Simulation summary

Calculations on Ta substituting for Ti (next to 8 Ga and 4 Ti) in Ti3Ga5 in Pmmm (1 in 12) with GGA-PBEsol yield a ΔE_sub of 0.59 eV.
Calculations on a (100)-oriented surface of Zn2MnN3 in No. 36 (4.7 Å thick film) with HSE06 hybrid DFT (remark: not the ground state) yield a largest on-site spin moment of 1.931 μB.
With r2SCAN+SOC, we obtain for the (001) surface of Zr3NbN3 in Cmcm (6.9 Å film) an E_vac − E_F of 2.96 eV.
With HSE06 hybrid DFT, we obtain for a (001)-oriented surface of MgSrGe in No. 62 (4.2 Å thick film) an electron affinity of 1.90 eV.
With r2SCAN+rVV10, we obtain for Cr substituting for Nb in InNb2 in No. 139 (site fraction 1/18) a ΔE_sub of 0.93 eV.
Calculations on ordered BaSe0.2S0.6Te0.2 in No. 8 with PET-OMAD-S (machine-learned potential) yield a volume per atom of 34.6 Å3/atom.
Calculations on a neutral Ti vacancy (10-fold site) in Co5Ti3 in No. 55 (32-atom supercell) with SOGGA yield an electronic DOS in a window of about ±0.4 eV centered on the Fermi energy of 1.039 states/eV per atom, a spin polarization around the Fermi energy of -27.11 %, a net spin magnetic moment per cell of 11.93 μB and a largest on-site spin moment of 1.890 μB.
With SevenNet-0 (machine-learned potential), we obtain for In substituting for Sn in D019 Ti3Sn in P63/mmc (1 in 6) a ΔE_sub of 0.73 eV.
Calculations on Cl substituting for Te (4-fold site) in AgPt4Te8 in No. 119 (site fraction 1/16) with vdW-DF-C09 yield an electronic DOS in a window of about ±0.4 eV centered on the Fermi energy of 0.394 states/eV per atom.
With GGA-PBEsol, we obtain for Nb2MoZn in P4/mmm a bulk modulus B_0 of 190 GPa.
Calculations on a (100) film of ZrIn3 (about 11 Å thick) with r2SCAN meta-GGA yield an electronic DOS in a window of about ±0.2 eV centered on the Fermi energy of 0.672 states/eV per atom.
Calculations on a (001)-oriented surface of Pt2Fe3 in No. 139 (9.2 Å thick film) with WC yield a calculated electronic band gap of 0.00 eV.